Simulation summary

Crystal	System	Functional	Remark	Result
reaction Mo(N(CH3)2)* → Mo(CH3NCH2)* + H* on Si-terminated hexagonal MoSi2(10-11)	-	RPBE//rev-vdW-DF2	the surface itself rearranges; the barrier may be too low, as DFT didn't follow the whole path	intrinsic activation energy of the surface step, from the adsorbed reactant 0.99 eV
bond scission of adsorbed CH₂OH that gives HCHO* and H* on iridium (111)	-	optB88-vdW//rev-vdW-DF2	the same calculation in rev-vdW-DF2 missed its lab check	intrinsic activation energy of the surface step, from the adsorbed reactant 0.73 eV
*Ti(NH₂)F₂ → *Ti(NH)F₂ + *H on the N/Ti-terminated TiN(100) facet	-	rev-vdW-DF2	this method missed its lab check	intrinsic activation energy of the surface step, from the adsorbed reactant 0.90 eV
surface reaction CH₃CH* → CH₃C* + H* on the Si-terminated PtSi(011) surface (axes b < a < c)	-	optB88-vdW//rev-vdW-DF2	the same calculation in rev-vdW-DF2 missed its lab check	intrinsic activation energy of the surface step, from the adsorbed reactant 1.61 eV
C₂H₂(a) → 2 CH(a) over Ni(111)	-	r2SCAN+rVV10//rev-vdW-DF2	the same calculation in rev-vdW-DF2 missed its lab check	intrinsic activation energy of the surface step, from the adsorbed reactant 1.18 eV; Ea,app (from the gas-phase reactant) -1.81 eV
the reaction Al(CH3CH(CH2)CH3)2(Cp)* → Al(CH3CH(CH2)CH3)2* + (Cp)* on Al/Ir-terminated IrAl(110)	-	r2SCAN+rVV10//rev-vdW-DF2	the same calculation in rev-vdW-DF2 missed its lab check	intrinsic activation energy of the surface step, from the adsorbed reactant 0.55 eV; Ea,app (from the gas-phase reactant) -3.35 eV
reaction Al(Me-amd)(C2H5)* → Al(Me-amd)* + C2H5* on Al-terminated RuAl(100)	Me-amd: N,N'-dimethylacetamidinate	RPBE//rev-vdW-DF2	-	intrinsic activation energy of the surface step, from the adsorbed reactant 1.31 eV
*SiBrI₂ → *SiBrI + *I on TaSi₂(101̄2) (Si-terminated)	-	rev-vdW-DF2	this method missed its lab check	intrinsic activation energy of the surface step, from the adsorbed reactant 0.08 eV